Calculated properties

zinc-blende CdTe (F-43m), Ge on Te's site
functional: DD-RSH-CAM
zero phonon line (electron capture at charge 0): 1.00 eV